{"formula": "tetragonal ordered Hg0.5Cd0.5Te", "sg": "No. 115", "xc": "r2SCAN+rVV10", "square root of the per-axis mean-square displacement (MSD) of Hg at 298 K [Å]": 0.202, "square root of the per-axis mean-square displacement (MSD) of Cd at 298 K [Å]": 0.168, "square root of the per-axis mean-square displacement (MSD) of Te at 298 K [Å]": 0.148}